one O atom on free-standing graphene with a divacancy whose 4 rim atoms each carry one H
functional: r2SCAN+rVV10
remark: not checked against measurements
further energy gain over its best ordinary site (at a site where it displaces an atom of the sheet, at coarser settings): 1.47 eV